DFT results

B4 Ba1 O12 V3 (space group P1, #1) | r2SCAN+U shifted to the HSE06 gap | calculated energy difference ΔE (absorption onset minus band gap) 0.01 eV | photon energy at which the direct absorption coefficient reaches 10 μm⁻¹ 1.34 eV | optical absorption coefficient for vertical transitions at a wavelength of 589 nm 0.00 per μm | ideal solar cell efficiency for a 0.5 μm thick absorber with direct absorption only 25.6 %
LaPa3N6 (space group P21/m) | r2SCAN shifted to the HSE06 gap | calculated energy difference ΔE (absorption onset minus band gap) 0.40 eV | photon energy at which the direct absorption coefficient reaches 10 μm⁻¹ 2.97 eV | optical absorption coefficient for vertical transitions at a wavelength of 589 nm 0.30 per μm | ideal solar cell efficiency for a 0.5 μm thick absorber with direct absorption only 13.6 %
Cd2 O1 S1 (space group Cm, #8) | r2SCAN shifted to the HSE06 gap | calculated energy difference ΔE (absorption onset minus band gap) 0.07 eV | photon energy at which the direct absorption coefficient reaches 10 μm⁻¹ 2.59 eV | optical absorption coefficient for vertical transitions at a wavelength of 589 nm 7.7 per μm | ideal solar cell efficiency for a 0.5 μm thick absorber with direct absorption only 30.5 %
F6 K2 W1 (space group C2/m, #12) | r2SCAN+U shifted to the HSE06 gap | calculated energy difference ΔE (absorption onset minus band gap) 2.01 eV | photon energy at which the direct absorption coefficient reaches 10 μm⁻¹ 6.50 eV | optical absorption coefficient for vertical transitions at a wavelength of 589 nm 0.00 per μm | ideal solar cell efficiency for a 0.5 μm thick absorber with direct absorption only 0.2 %
Pb1 Sr2 (space group Pnma, #62) | r2SCAN shifted to the HSE06 gap + SOC | calculated energy difference ΔE (absorption onset minus band gap) 0.37 eV | photon energy at which the direct absorption coefficient reaches 10 μm⁻¹ 1.03 eV | optical absorption coefficient for vertical transitions at a wavelength of 589 nm 58 per μm | ideal solar cell efficiency for a 0.5 μm thick absorber with direct absorption only 0.3 %
Ba3 O6 Rh1 (space group C2/m, #12) | r2SCAN shifted to the HSE06 gap | calculated energy difference ΔE (absorption onset minus band gap) 0.32 eV | photon energy at which the direct absorption coefficient reaches 10 μm⁻¹ 1.88 eV | optical absorption coefficient for vertical transitions at a wavelength of 589 nm 34 per μm | ideal solar cell efficiency for a 0.5 μm thick absorber with direct absorption only 22.7 %
HgZnSe2 (space group Pmn21) | r2SCAN+rVV10 shifted to the HSE06 gap | calculated energy difference ΔE (absorption onset minus band gap) 0.11 eV | photon energy at which the direct absorption coefficient reaches 10 μm⁻¹ 2.30 eV | optical absorption coefficient for vertical transitions at a wavelength of 589 nm 8.4 per μm | ideal solar cell efficiency for a 0.5 μm thick absorber with direct absorption only 26.4 %
K4 Mg2 Pb1 Sn1 (space group Amm2, #38) | r2SCAN shifted to the HSE06 gap + SOC | calculated energy difference ΔE (absorption onset minus band gap) 0.34 eV | photon energy at which the direct absorption coefficient reaches 10 μm⁻¹ 1.17 eV | optical absorption coefficient for vertical transitions at a wavelength of 589 nm 70 per μm | ideal solar cell efficiency for a 0.5 μm thick absorber with direct absorption only 1.6 %